First-principles data

Calculations on Pca2₁ Hf₀.₅Zr₀.₅O₂ with 3.12% Sr on cation sites, compensated by vacancies on 1.56% of O sites (clamped to the polar phase's (001) plane at +3% biaxial strain, in its own lowest orientation, one quasi-random Zr16Hf15SrO63 cell) with HSE06 on r2SCAN+rVV10 geometries (remark: not checked against measurements) yield a total energy relative to the ferroelectric orthorhombic (Pca2_1) film of -24.6 meV per formula unit.